- HfO6Zr2 (space group #139), 4.5 GPa: BLYP volume 11.2 Å³ per atom